| Crystal | Symmetry | Case | Method | Remark | Highest zone-center phonon [cm⁻¹] |
|---|---|---|---|---|---|
| PdGeSe₄ | P2/m | - | r2SCAN+D3(BJ) | without LO-TO splitting | 265 |
| CaAg₄P₂ | Cmmm | +1.6% biaxial strain in the (001) plane, other dimensions held | DFT (PBEsol) | without LO-TO splitting | 367 |
| TiNb₂N | P4/nmm | on the lattice of HfNb2N | PET-OMat-S (machine-learned potential) | without LO-TO splitting | 608 |
| Ca₂CdTe₃ | P3̄m1 | - | DFT (PBEsol) | without LO-TO splitting | 219 |
| Li2PdO3 | C2/m | - | DFT (PBEsol) | without LO-TO splitting | 576 |
| Li2SnGeSe3S | Cm | +1.6% biaxial strain in the (100) plane | DFT (PBEsol) | without LO-TO splitting | 350 |
| MgGa₂O₃Se | P1 | - | DFT (PBEsol) | without LO-TO splitting | 652 |
| Ge₄Si₃C | P3m1 | - | HSE12 | without LO-TO splitting | 655 |
| Cd₃Zn₃S₂Te₄ | Cm | +1.5% biaxial strain in the (001) plane | Stillinger-Weber (force field) | without LO-TO splitting | 393 |
| Fr₅CuO₂Po | P4/mmm | +1% uniaxial strain along [110] | DFT (r2SCAN) | without LO-TO splitting | 601 |
| Sr2Pd | Fm-3m | - | DFT-LDA | without LO-TO splitting | 134 |
| ordered Ga₀.₈Al₀.₂N | I4̄m2 | - | DFT (r2SCAN) | without LO-TO splitting | 783 |
| scandium aluminate | R3̄c | - | DFT (PBEsol) | without LO-TO splitting | 749 |
| AuSnSb | P2₁3 | - | hybrid DFT (HSE06) | without LO-TO splitting | 163 |
| Li₂TeIBr₅ | Cm | -2% uniaxial strain along [100] | HSE06+D3 | without LO-TO splitting | 268 |
| ordered Sc₀.₅Al₀.₅N | P4/mmm | +2.4% biaxial strain in the (001) plane | DFT (PBEsol) | without LO-TO splitting | 648 |